CH3N(C)CH2C on the Al/Co-terminated (110) surface of CoAl by optB88-vdW//rev-vdW-DF2 (remark: the same calculation in rev-vdW-DF2 missed its lab check) → E_f [CH4(g)/NH3(g)/H2(g) reference] 3.94 eV
interstitial H near the interface of SiO2 on the polar faces of GaN, 2.4 Å into the amorphous SiO2 from interface 2, the N face, (000-1), of GaN against SiO2, bonded to 1 O at charge +1, bonded to 1 Ga at charge -1, Fermi level at the VBM of GaN, against H2 molecules by HSE06 (remark: one site in one model; not checked against measurements) → E^f (q = +1) -2.71 eV
chlorine interstitial (Cl_i) in a-In-Ga-Zn-O with In:Ga:Zn = 1:4:1, mean over sites, Fermi level at the conduction band minimum, against ½Cl2 by HSE06 (remark: a learned potential made the glass; not checked against measurements) → defect formation energy E^f[X^q] for q = -1 -0.81 eV
SiH3 adsorbed on Si-terminated C54 TiSi2(111) with 8.8 × 10¹⁴ atoms/cm² of predeposited Si, 1.36 nm² cell by RPBE//rev-vdW-DF2 (remark: the same calculation in rev-vdW-DF2 missed its lab check on clean surfaces) → E_form using SiH4 gas and H2 gas as references -0.25 eV, ΔE_ads relative to the clean surface (positive = weaker adsorption) -0.27 eV
OBO* on Ru(0001) by optB88-vdW//rev-vdW-DF2 (remark: the same calculation in rev-vdW-DF2 missed its lab check) → E_f [H2O(g)/BH3(g)/H2(g) reference] -2.97 eV
substitutional F on the O site in amorphous Ga-Zn-O (Ga:Zn = 1:5), at an O site originally bonded to Ga at 1.81 Å, Zn at 1.86 Å, Zn at 1.92 Å, Fermi level at the conduction band minimum, against ½F2 and ½O2 by r²SCAN (remark: a learned potential made the glass; not checked against measurements; one site in one model) → defect formation energy E^f[X^q] for q = +1 -1.05 eV
SiH2N(CH3)2 on the Si-terminated IrSi(011) surface (axes b < a < c) by r2SCAN+rVV10//rev-vdW-DF2 (remark: the same calculation in rev-vdW-DF2 missed its lab check; some starts fell apart, so it may be short-lived) → formation energy w.r.t. CH4(g) + NH3(g) + SiH4(g) + H2(g) -1.17 eV
N(CH3)2 on Mo(110) with 10.7 preadsorbed O atoms per nm², 1.12 nm² cell by optB88-vdW//rev-vdW-DF2 (remark: the same calculation in rev-vdW-DF2 missed its lab check on clean surfaces; the layer has a lower arrangement that the search missed) → E_f [CH4(g)/NH3(g)/H2(g) reference] 0.57 eV, ΔE_ads relative to the clean surface (positive = weaker adsorption) 0.09 eV
Al(CH3) adsorbed on the Al/Sc-terminated (111) surface of Al3Sc precovered with Al at 13.8 nm⁻², 1.16 nm² cell by optB88-vdW//rev-vdW-DF2 (remark: the same calculation in rev-vdW-DF2 missed its lab check on clean surfaces) → formation energy w.r.t. Al(s) + CH4(g) + H2(g) 0.18 eV, ΔE_ads relative to the clean surface (positive = weaker adsorption) 0.22 eV
cyclo-C(CH2CH3)(O)CHCHCHCH adsorbed on Co(0001) by rev-vdW-DF2 (remark: this method missed its lab check) → E_f [CH4(g)/H2O(g)/H2(g) reference] 6.00 eV
oxygen vacancy near the GeO2/Ge(001) interface, 0.1 Å into the amorphous GeO2 from interface 2, at a site bonded to 2 Ge, Fermi level at the VBM of Ge, against O2 molecules by HSE06 (remark: one site in one model; not checked against measurements) → E^f (q = 0) 2.70 eV, E^f (q = -1) 4.61 eV, E^f (q = -2) 5.25 eV
a-In-Zn-O (In:Zn = 5:1) containing an Cl_i defect, mean over sites, Fermi level at the conduction band minimum, against ½Cl2 by HSE06 (remark: a learned potential made the glass; not checked against measurements) → defect formation energy E^f[X^q] for q = -1 -0.41 eV